DFT results

Calculations on Ca2CdSb2 (Cmc21) with DFT (LDA) (remark: doubtful: it includes the strain energy of another functional's geometry) yield an E_form of -0.84 eV per atom.

With DFT (r2SCAN), we obtain for a neutral Rh interstitial in Zr6RhSb2 (P31m) (27-atom cell, from the pure elements) a formation energy E_f of 1.42 eV.

Calculations on the La₂PdZn (100) surface (P2₁/m) (11.1 Å thick) with rev-vdW-DF2 yield a calculated energy gap of 0.00 eV.

With MACE-MPA-0 (machine-learned potential), we obtain for Ir₂MgAl (P4/mmm) a volume of 14.3 A^3/atom.

Calculations on the TaW₂MoN₄ (112̄0) surface (P6̄m2) (5.7 Å thick) with AM05 (remark: doubtful: it includes the strain energy of another functional's geometry) yield an E_surf of 2.74 J/m2.

Calculations on the (101) surface of TiNb4Mo5 (P4/mmm) (12.5 Å film) with r2SCAN+SOC yield an electronic density of states near the Fermi level (within about 0.2 eV) of 0.839 states/eV per atom.

Calculations on MgHf₂Ni₂ (P4/mbm) with MACE-MPA-0 (machine-learned potential) yield a min. optical phonon freq. at Γ (imag. as negative) of 57.51 cm-1.

With MACE-MPA-0 (machine-learned potential), we obtain for AgAuHgO₄ (P1̄) a G_VRH of 28.46 GPa, a Young's modulus (Voigt–Reuss–Hill average) of 76.50 GPa, a highest zone-center phonon frequency of the computed cell of 563.8 cm-1, an alloy formation enthalpy from the I41/a parent compounds Ag₂HgO₄ and Au₂HgO₄ of -3.387 meV/atom, a ν_VRH of 0.344 and a longitudinal sound velocity vl (polycrystalline) of 3.498 km/s.

With MS-B86bl, we obtain for the TaNiSi (112̄0) surface (R3̄m) (7.7 Å thick) a workfunction of 4.25 eV.

With DFT (r2SCAN), we obtain for Y₁₀CdAg (I4/mmm) an electronic density of states near the Fermi level (within about 0.4 eV) of 1.443 states/eV per atom, a G_VRH of 20.27 GPa, a Young's modulus (Voigt–Reuss–Hill average) of 52.34 GPa, an alloy formation enthalpy from the P4/mmm parent compounds Y₅Ag and Y₅Cd of 3.971 meV/atom, a ν_VRH of 0.291 and a longitudinal sound velocity vl (polycrystalline) of 3.706 km/s.

Calculations on ordered HfZrMo₀.₂₅W₀.₇₅Ir (P4̄3m) with PBEsol+DMFT yield a maximum dynamically screened moment of a d shell in the paramagnetic state of 0.204 μ_B, a max. instantaneous d moment of 1.692 μ_B and a quasiparticle mass enhancement factor m*/mb of 1.020.

Calculations on Fe6Al2B (P-62m) with DFT (PBEsol) yield a volume of 10.9 A^3/atom.

Calculations on the TaFe (110) surface (Pm3̄m) (6.4 Å thick) with hybrid DFT (HSE06) yield a net spin moment of 0.48 μ_B/atom.

Calculations on a V_Ge× center in CuGe (P6₃/mmc) (supercell size: 32 atoms) with DFT (r2SCAN) yield an average outward relaxation of the first-neighbor shell around the defect of 0.069 Å and a largest displacement of a host atom of 0.140 Å.

Calculations on Cu substituting for Cd in ilmenite CdSnO3 (R-3) (1 in 8) with DFT (PBEsol) yield an energy of substitution of 2.30 eV.

Calculations on the (100) surface of HfPd2Cu (Pmmn) (6.8 Å film) with DFT (PBEsol) yield a workfunction of 4.39 eV.

With DFT (PBEsol), we obtain for ordered HgGeP₁.₅As₀.₅ (C2) a volume of 23.0 A^3/atom.

With DFT (r2SCAN), we obtain for Cr5Al (Cmmm) (remark: doubtful) an a of 4.220 Å, a lattice parameter b of 12.64 Å and a unit cell dimension c of 2.994 Å.

With DFT (PBEsol), we obtain for a Naᵢ× center in O3-type NaTiS₂ (28-atom supercell, referenced to the pure elements) a formation energy E_f of 1.88 eV.

With DFT (r2SCAN), we obtain for the Mn₂Fe₅Co (100) surface (I4mm) (9.8 Å thick) (remark: doubtful) a workfunction of 4.43 eV.

With N12, we obtain for ordered MgZr₀.₅Ti₀.₅O₃ (R3) a volume of 10.6 A^3/atom.

With hybrid DFT (HSE06), we obtain for a (110) surface slab of Co₂PtAl₃ (~8 Å thick, indexed on the ordered crystal's axes) (remark: doubtful) a workfunction of 4.81 eV.

Calculations on NaCeSe2 (R-3m) with MS0 (remark: doubtful: it includes the strain energy of another functional's geometry) yield an E_form of -1.82 eV per atom.

With r2SCAN+SOC, we obtain for the (101) surface of Sc5In4Ga (P4/mmm) (9.4 Å film) (remark: doubtful) an electronic density of states near the Fermi level (within about 0.2 eV) of 0.834 states/eV per atom.

With hybrid DFT (HSE06), we obtain for the NbSn₂ (100) surface (I4/mmm) (7.3 Å thick) an electronic density of states near the Fermi level (within about 0.2 eV) of 0.424 states/eV per atom.

Calculations on an Al_Ge center in CaGeTe₂ (Pm) (1/8 substitution) with hybrid DFT (HSE06) yield a net magnetic moment of the simulation cell (spin only) of 1 μ_B and a maximum site-projected spin moment of 0.271 μ_B.

Calculations on a H_O center (next to 1 Cu and 2 Mo) in CuMoO₄-III (doped with 6.25% hydrogen) with DFT (r2SCAN) (remark: not the ground state) yield a net magnetic moment of the simulation cell (spin only) of 3 μ_B and a maximum site-projected spin moment of 0.613 μ_B.

Calculations on a V_Bi× center (site 1 of 3) in RhAu₂Bi₄ (C2/m) (supercell size: 28 atoms) with hybrid DFT (HSE06) yield an electronic density of states near the Fermi level (within about 0.4 eV) of 0.434 states/eV per atom.

With hybrid DFT (HSE06), we obtain for Bi₃As₅Se₁₂ (Pm) a crystal density of 5.642 g/cm3, a mean nearest-neighbour distance of 2.512 Å, an a of 11.23 Å, a lattice parameter b of 3.852 Å, a unit cell dimension c of 13.27 Å and a β (conventional cell) of 90.18 degrees.

With EV93, we obtain for CsLiCuAgBr₄ (C2) a mean high-frequency relative permittivity of 2.902 and a directionally averaged long-wavelength refractive index of 1.704.

Calculations on Ta2NbW2Mo4 (C2/m) with DFT (r2SCAN) yield a volume of 16.4 A^3/atom.

With r2SCAN+rVV10, we obtain for the ScRu₂CoGa₄ (112̄0) surface (R3̄m) (10.6 Å thick) a workfunction of 4.58 eV.